| formula | space group | case | functional | remark | cleaving energy [J m-2] |
|---|---|---|---|---|---|
| In2SeS | Cm, no. 8 | sheet, 2L | PBE+D3(BJ) | - | 0.31 |
| GaAlO3 | R3m | sheet, 1 layer | LDA | doubtful: the reference from which the result counts may be unsound | 0.98 |
| rhombohedral MoS2 | - | sheet, 1 ML | LDA | - | 0.21 |
| hexagonal GaTe | - | sheet, 2L | PBE+D3(BJ) | - | 0.31 |
| HfSSe | P3m1 | sheet, 4 layers | PET-OMAD-S+D3(BJ) (machine-learned potential) | - | 0.70 |
| Ga2SeS | R3m, no. 160 | sheet, 3L | MACE-MPA-0+D3(BJ) (machine-learned potential) | - | 0.32 |
| PdTa2S2Se4 | C2/m, no. 12 | sheet, 1 ML | PBE+D3(BJ) | - | 0.52 |
| CdI2-type PtSe2 | - | sheet, 5L | PBE+D3(BJ) | - | 0.72 |
| ZnAl2S4 | R3m, no. 160 | sheet, 1 ML | MACE-MPA-0+D3(BJ) (machine-learned potential) | - | 0.62 |
| BiSbSeTe2 | R3m, no. 160 | sheet, 3L | PBE+D3(BJ) | - | 0.47 |
| HfZrS2Se2 | P2/m, no. 10 | sheet, 2L | PBE+D3(BJ) | - | 0.43 |
| BaSnF4 | P4/nmm, no. 129 | sheet, 2L | rev-vdW-DF2 | - | 0.23 |
| Sn3S4Se2 | Cm, no. 8 | sheet, 1 ML | PBE+D3(BJ) | - | 0.33 |
| 2H ε-GaSe | - | sheet, 2L | PET-OMAD-S+D3(BJ) (machine-learned potential) | - | 0.50 |
| CdSnS2 | R3m | sheet, 2 layers | PET-OMat-S+D3(BJ) (machine-learned potential) | - | 0.33 |
| Zn2PBr | P3m1, no. 156 | sheet, 1 ML | PBE+D3(BJ) | - | 0.30 |